Computed values

With r²SCAN, we obtain for CdIn2SiAs2P2 (space group Fmm2) a hole conductivity effective mass (directional harmonic mean) of 0.277 m_e, a highest zone-center phonon frequency of the computed cell of 441.0 cm⁻¹ and a mixing enthalpy with respect to I-42m CdIn2SiAs4 and I-42m CdIn2SiP4 of 6.036 meV/atom. With r²SCAN, we obtain for GaLaSe2 (space group Pmn21, #31) a hole conductivity effective mass (directional harmonic mean) of 0.382 m_e. Calculations on Cd3SSe4Zn2 (space group R3m, #160) with r²SCAN yield a hole conductivity effective mass (directional harmonic mean) of 0.341 m_e. With MS0, we obtain for AlB3GaN5 (space group R3m, #160) a hole conductivity effective mass (directional harmonic mean) of 0.920 m_e. With r²SCAN, we obtain for Be2F5Rb (space group C2, #5) (remark: doubtful) a hole conductivity effective mass (directional harmonic mean) of 4.625 m_e. Calculations on CdMgSe5Zn3 (space group Imm2, #44) with PBEsol+U yield a hole conductivity effective mass (directional harmonic mean) of 0.307 m_e. Calculations on SSe2Sr3 (space group Immm, #71) with TM yield a hole conductivity effective mass (directional harmonic mean) of 0.483 m_e. With HLE17, we obtain for Al2BiLaO6 (space group R3, #146) (remark: doubtful) a hole conductivity effective mass (directional harmonic mean) of 3.190 m_e. Calculations on Sr2Al2O5 (space group C2/m) with GGA-PBEsol (remark: doubtful) yield a hole conductivity effective mass (directional harmonic mean) of 2.127 m_e. Calculations on HfSeH2 (space group R3m) with GLLB-SC yield a hole conductivity effective mass (directional harmonic mean) of 0.504 m_e. With vdW-DF3-opt1, we obtain for AlAuS2 (space group Pccm, #49) a hole conductivity effective mass (directional harmonic mean) of 0.301 m_e. Calculations on BiCa2InS5 (space group Cmc21, #36) with r²SCAN yield a hole conductivity effective mass (directional harmonic mean) of 0.618 m_e. With r²SCAN, we obtain for Be2CdSe4Zn (space group Pc, #7) a hole conductivity effective mass (directional harmonic mean) of 0.435 m_e, a highest zone-center phonon frequency of the computed cell of 504.4 cm⁻¹ and a mixing enthalpy with respect to Pna21 BeZnSe2 and Pna21 BeCdSe2 of 6.328 meV/atom. With r²SCAN+D3(BJ), we obtain for AcK2LaS4 (space group P2/m, #10) a hole conductivity effective mass (directional harmonic mean) of 0.818 m_e. With GGA-PBEsol, we obtain for Al3InS2Se4 (space group P1) a hole conductivity effective mass (directional harmonic mean) of 0.616 m_e, a Voigt–Reuss–Hill shear modulus of 19.14 GPa, a Young's modulus (Voigt–Reuss–Hill average) of 47.39 GPa, a highest zone-center phonon frequency of the computed cell of 483.7 cm⁻¹, a mixing enthalpy with respect to Cc Al2SSe2 and Cc In2SSe2 of 0.655 meV/atom and a Hill-averaged Poisson ratio of 0.238. Calculations on CoK2O4Y (space group Pm, #6) with r²SCAN+rVV10 (remark: doubtful: the gap is so narrow that the bands may be inverted) yield a hole conductivity effective mass (directional harmonic mean) of 5.061 m_e.